Compound; Symmetry; Functional; Remark; Result
VZr11O24; P1, No. 1; r2SCAN+U and HSE06; signs depend on the cell's orientation; "piezoelectric charge constant (d21) -1.0 pC/N; piezoelectric charge constant (d22) -1.0 pC/N; piezoelectric charge constant (d23) 1.1 pC/N; piezoelectric charge constant (d24) -0.5 pC/N; piezoelectric charge constant (d25) 0.5 pC/N; piezoelectric charge constant (d26) 0.5 pC/N"
spinel In5AgS8; -; DFT-r2SCAN; signs depend on the cell's orientation; piezoelectric charge constant (d14) -4.0 pC/N
SnMgAg2Se4; I-4, No. 82; r2SCAN+rVV10 and r2SCAN; signs depend on the cell's orientation; "piezoelectric charge constant (d14) 20.9 pC/N; piezoelectric charge constant (d15) -2.2 pC/N; piezoelectric charge constant (d31) -0.3 pC/N; piezoelectric charge constant (d36) 10.2 pC/N"
KBPO4F; Cc, No. 9; DFT-r2SCAN; signs depend on the cell's orientation; "piezoelectric charge constant (d11) 0.1 pC/N; piezoelectric charge constant (d12) 0.7 pC/N; piezoelectric charge constant (d13) -0.1 pC/N; piezoelectric charge constant (d15) 3.8 pC/N; piezoelectric charge constant (d24) 1.5 pC/N; piezoelectric charge constant (d26) 3.0 pC/N"
Ga2SiS; I-42d, No. 122; DFT-r2SCAN; signs depend on the cell's orientation; "piezoelectric charge constant (d14) 8.1 pC/N; piezoelectric charge constant (d36) 6.3 pC/N"
SnGa2MgN4; I-42m, No. 121; DFT-r2SCAN; signs depend on the cell's orientation; "piezoelectric charge constant (d14) 4.4 pC/N; piezoelectric charge constant (d36) 3.3 pC/N"
RhSrTeO6; P312, No. 149; r2SCAN and HSE06; signs depend on the cell's orientation; "piezoelectric charge constant (d14) -2.4 pC/N; piezoelectric charge constant (d22) -2.0 pC/N"
RbVO6S; P2_12_12_1, No. 19; DFT-r2SCAN; signs depend on the cell's orientation; "piezoelectric charge constant (d14) -5.2 pC/N; piezoelectric charge constant (d25) -1.1 pC/N; piezoelectric charge constant (d36) 0.6 pC/N"
CsBrO3; R3m, No. 160; DFT-r2SCAN; signs depend on the cell's orientation; "piezoelectric charge constant (d15) -22.8 pC/N; piezoelectric charge constant (d22) 5.6 pC/N; piezoelectric charge constant (d31) -0.3 pC/N; piezoelectric charge constant (d33) -10.1 pC/N"
TiBi3SbO9; P2_1, No. 4; DFT-r2SCAN; signs depend on the cell's orientation; "piezoelectric charge constant (d34) -8.1 pC/N; piezoelectric charge constant (d36) 2.7 pC/N"
SrBaSeS; R3m, No. 160; r2SCAN+rVV10 and r2SCAN; signs depend on the cell's orientation; "piezoelectric charge constant (d15) 0.6 pC/N; piezoelectric charge constant (d22) -0.4 pC/N; piezoelectric charge constant (d31) 0.5 pC/N; piezoelectric charge constant (d33) -0.5 pC/N"
ZnIn2Se4; I-4; r2SCAN+rVV10 and r2SCAN; signs depend on the cell's orientation; "piezoelectric charge constant (d14) -6.7 pC/N; piezoelectric charge constant (d15) 2.3 pC/N; piezoelectric charge constant (d31) 1.8 pC/N; piezoelectric charge constant (d36) -7.8 pC/N"